DFT results

amorphous In-Ga-Zn oxide (In:Ga:Zn = 5:1:6), Zn atom (neighbours O at 1.97, 1.97, 1.98 and 2.01 Å; nearest metal Zn at 2.84 Å; 2.41 Å from the defect) at interstitial H (charge +1; as a hydroxyl; nearest metals Zn at 2.4 Å, In at 2.5 Å, In at 2.6 Å, In at 2.7 Å and In at 3.0 Å) by r²SCAN (remark: such values missed their lab check; a learned potential made the glass; the structure isn't a minimum in HSE06) → ⁶⁷Zn quadrupole coupling constant (C_Q) 30.8 MHz, EFG tensor asymmetry 0.22
amorphous oxide of Ga and Zn in the atomic ratio 1:2, Zn atom (bonded to 4 O; to 5 O without the defect; 3.68 Å from the defect) at an O vacancy holding one H (charge -1; as H on metal; the missing O was bonded to 1 Ga and 3 Zn; nearest metals Ga at 1.8 Å, Zn at 2.1 Å, Zn at 2.2 Å, Zn at 2.8 Å and Zn at 3.2 Å) by r²SCAN (remark: such values missed their lab check; a learned potential made the glass; metals trap two of the electrons, and in HSE06 such forms are almost never as stable as charge +1) → ⁶⁷Zn quadrupole coupling constant (C_Q) -13.9 MHz, EFG tensor asymmetry 0.36